Computed values

When MnPd₆Ni in P4/mmm is calculated with DFT (r2SCAN), the density of states N(E) averaged over approximately EF ± 0.4 eV is 0.931 states/eV per atom, the spin polarization P close to the Fermi level is -46.14 % and the largest on-site spin moment is 4.258 Bohr magnetons.
When ordered Cu₄Si₀.₅Ge₀.₅ in P4/m is calculated with DFT (r2SCAN), the density of states N(E) averaged over approximately EF ± 0.4 eV is 0.247 states/eV per atom and the mixing enthalpy with respect to C2/m Cu₄Ge and C2/m Cu₄Si is 1.044 meV per atom.
We ran DFT (r2SCAN) on NiCu₂Sn₂Sb₂ in Cm and found that its density of states N(E) averaged over approximately EF ± 0.4 eV is 0.383 states/eV per atom.
When Cu4AgPd2In3Sn2 in Cm is calculated with hybrid DFT (HSE06), the density of states N(E) averaged over approximately EF ± 0.4 eV is 0.306 states/eV per atom.